Computed values

Li2SnO3 (C2/m) | DFT (r2SCAN) | formation energy per atom: -2.06 eV per atom